Compound; Symmetry; System; Functional; Remark; CBM effective mass [mₑ]
Cu2InGaO4; P-3m1; at 6 GPa; DFT (PBE); -; 0.45
ordered GaP0.8As0.2; Cm; -; SCAN; doubtful; 0.30
ordered Sn0.2Ge0.8Te; Cm; +2.4% biaxial strain in the (001) plane, other dimensions held; DFT (PBE); -; 0.25
HfZrGe2O8; I-4; -3% biaxial strain in the (001) plane; DFT (PBEsol); doubtful; 0.81
ordered CdS0.5Se0.5; P3m1; -; DFT (PBE); -; 0.08
InB2AlP4; Amm2; -; AM05; -; 0.50
BaHgF4; R-3m; -; DFT (PBEsol); -; 0.56
Ga3AlB2N6; Amm2; at 1 GPa; rev-vdW-DF2; -; 0.34
Si2GeO6; C222; +2% biaxial strain in the (010) plane; PBE+D3(BJ); -; 0.55
Sn2Pt2S7Se; P3m1; -0.75% biaxial strain in the (0001) plane; DFT-LDA; -; 0.36
ordered W0.75Mo0.25O3; I4mm; -0.8% uniaxial strain along [001]; rev-vdW-DF2; doubtful; 0.24
Cs2ClBr; C2/m; +1.6% biaxial strain in the (001) plane, other dimensions held; DFT (PBE); -; 0.41
BaPbZr2O6; Pmm2; -; DFT (PBE); -; 0.70
Ba2ZrSnO6; P4/mmm; +3% uniaxial strain along [001]; DFT (PBEsol); -; 0.30
K6ZnTe4; P63mc; -1% biaxial strain in the (0001) plane; DFT (PBE); -; 0.27
ordered Sn0.75Si0.25O2; Immm; +1.5% biaxial strain in the (001) plane; DFT (PBEsol); -; 0.20
SnGeHf2O8; Cmm2; at 8 GPa; DFT (PBE); -; 0.44
Mg2Cd3Hg3Se8; P222; -; r2SCAN meta-GGA; -; 0.09
Pb2HfTiO6; P4/mmm; at 3 GPa; optB86b-vdW; -; 0.75
Ba2PbSn3O9; P4/mmm; -; r2SCAN meta-GGA; -; 0.24
CaSO4 (calcium sulfate); Cmcm; -; LDA+U; -; 0.61
SnSi4C5; I-4; -; GLLB-SC; doubtful; 0.33
MgZn2Te3; P3m1; -; rSCAN; -; 0.13
MnBiSbTe4; -; sheet, +2.4% biaxial strain in its plane; r2SCAN+rVV10; -; 0.11